| crystal | case | functional | remark | segregation energy from the same defect in bulk Al3Sc (negative if bound) [eV] |
|---|---|---|---|---|
| diffusion of the interstitial C along the Σ5 (310)[001] symmetric tilt grain boundary in L12 Al3Sc | - | r2SCAN | not checked against measurements | -0.86 |
| diffusion of the Sc self-interstitial along the coincidence interface of Al3Sc(111) with Ta-terminated WC-type TaN(0001) | matched at 1:4 surface cells, rotated by 0°, TaN strained by -1.6% and -1.6% | RPBE | the same calculation in r2SCAN missed its lab check; an idealized interface; the defect's lowest form includes an antisite, and might come apart | -0.52 |
| diffusion of the Sc vacancy along the coincidence interface of Al3Sc(111) with Ti(0001) | matched at 1:4 surface cells, rotated by 0°, Ti strained by -1.6% and -1.6% | RPBE | the same calculation in r2SCAN missed its lab check; an idealized interface | 0.02 |
| diffusion of the interstitial O along the coincidence interface of Al3Sc(111) with O-terminated α-quartz SiO2(0001) | matched at 3:4 surface cells, rotated by 30°, SiO2 strained by 1.7% and 1.7% | RPBE | the same calculation in r2SCAN missed its lab check; an idealized interface; a lower structure may exist | -2.30 |